[r2SCAN, under hydrostatic pressure] ScAl2CON in R3m: bulk modulus under hydrostatic pressure = 193 GPa